Within PBEsol, CaCuPt4 in Cmmm is found to have a ΔE$_f$ of -0.5 eV/atom.
a (110)-oriented zinc-blende SiGe surface in F-43m, cubic (17.6 Å thick hydrogen-passivated film) was studied in PBEsol, where its VBM depth below vacuum equals 4.4 eV.
A two-dimensional (2D) nanosheet of Y$_3$BiO$_4$Cl$_4$ was studied in HSE06@PBE (remark: doubtful), where its EA equals 2.2 eV.
Measurements on Al2O3 (phase not stated) find a mean surface energy of 0.905 J/m² (polycrystal). The (11-20) surface of Al2O3 in R3m (7.5 Å film) was studied in PET-MAD-S 1.6 (machine-learned potential), where its surface energy γ equals 1.7 J/m2.
A neutral Ga vacancy defect (Vac$_{Ga}$) in GaAl$_2$BN$_4$ in Aem2, orthorhombic (periodic cell with 32 atoms) was studied in PBE, where its M$_{tot}$ per cell equals 3.001 Bohr magnetons and its largest single-site spin moment (m$_{max}$) equals 0.468 Bohr magnetons.
Within PET-OMAD-S (machine-learned potential), TiNbMo$_2$ in Imm2, orthorhombic is found to have a ΔE$_f$ of -0.1 eV/atom.
A substitutional C impurity at the N site (C$_{N}$) (site 1 of 4) in Sc$_5$InN$_6$ in Cmmm, orthorhombic (1 out of 12) was studied in B3LYP (remark: doubtful), where its M$_{tot}$ per cell equals 0.000 Bohr magnetons and its largest single-site spin moment (m$_{max}$) equals 0.000 Bohr magnetons.
Within r2SCAN, a neutral H interstitial in Si2CGe in P3m1 (32-atom cell) is found to have an electronic DOS in a window of about ±0.4 eV centered on the Fermi energy of 0.128 states/eV per atom.
A neutral H vacancy defect (Vac$_{H}$) (1-fold site) in KCuH$_3$ in I4/mcm, tetragonal (30-atom supercell, referenced to the pure elements) was studied in PET-OMat-S (machine-learned potential), where its E$_{form}$ equals 0.2 eV.
Within PW91, a (11-20)-oriented CuPt-ordered InGaAs$_2$ surface (film thickness 4.2 Å) is found to have a VBM depth below vacuum of 5.2 eV.
A substitutional Pb impurity at the Sc site (Pb$_{Sc}$) in ScIn$_2$AlO$_6$ in R3, rhombohedral (1 out of 4) was studied in SevenNet-l3i5 (machine-learned potential), where its energy of substitution equals 7.2 eV.
A substitutional O impurity at the N site (O$_{N}$) (site 2 of 2) in beta-silicon nitride in P6$_3$/m, hexagonal (4.17% O-doped) was studied in PBEsol (remark: doubtful), where its M$_{tot}$ per cell equals 0.408 Bohr magnetons and its largest single-site spin moment (m$_{max}$) equals 0.017 Bohr magnetons.
Within PBE+D3(BJ), a substitutional P impurity at the S site (P$_{S}$) (site 6 of 7) in NbMo$_3$S$_7$Se in P3m1, trigonal (1 out of 21) is found to have an energy of substitution of 2.2 eV.
Within PBE+D3, a neutral Te vacancy in CsRbTeBr6 in F-43m (36-atom cell) is found to have a M$_{tot}$ per cell of 2 Bohr magnetons and a largest single-site spin moment (m$_{max}$) of 0.758 Bohr magnetons.
WMo2 in P-3m1 was studied in r2SCAN, where its lattice parameter a equals 4.471 Å and its unit cell dimension c equals 2.737 Å.
The (110) surface of AlB2P3 in Cmc21 (15.5 Å film) was studied in MACE-MPA-0 (machine-learned potential), where its surface energy γ equals 0.8 J/m2.
A two-dimensional (2D) nanosheet of Ge$_2$BiSb$_3$Te$_8$ in Cm, monoclinic (number of layers: 1) was studied in r2SCAN+rVV10 (remark: doubtful), where its VBM depth below vacuum equals 4.7 eV.
a (10-10)-oriented TiNbC$_2$ surface in R-3m, rhombohedral (film thickness 4.5 Å) was studied in PBE, where its electronic DOS in a window of about ±0.2 eV centered on the Fermi energy equals 0.713 states/eV per atom.
The (11-20) surface of PbSnSeTe in R3m (8.7 Å film) was studied in r2SCAN, where its EA equals 3.7 eV.
Within AM05, rock-salt scandium nitride in Fm-3m, cubic is found to have an electronic DOS in a window of about ±0.4 eV centered on the Fermi energy of 0.040 states/eV per atom.
N substituting for C (next to 4 Mo) in MoSiC2 in P3m1 (1 in 16) was studied in revPBE (remark: doubtful: it includes the strain energy of another functional's geometry), where its energy of substitution equals -1.4 eV.
Within r2SCAN, TaTi3O8 in Pmmm is found to have a volume of 11 A^3/atom.
Co$_2$RhIr in Pmm2, orthorhombic was studied in PET-OMat-S (machine-learned potential), where its G$_{Hill}$ equals 109.5 GPa, its Hill-averaged Young's modulus equals 267.5 GPa, its highest phonon frequency at q = 0 for the cell used in the calculation equals 250.9 cm⁻¹ and its enthalpy of mixing ΔH$_{mix}$ from the Pmm2 end members Co$_3$Ir and Rh$_3$Ir equals 6.453 meV atom⁻¹.
Within PBE, a (100)-oriented Ruddlesden-Popper rubidium tetrachlorocadmate surface (film thickness 5.2 Å) is found to have an EA of 2.8 eV.